Compound & Space group & Method & Compression modulus [GPa] \\
\hline
InGa3Al2P2As4 & Pm & GFN1-xTB (tight binding) & 64 \\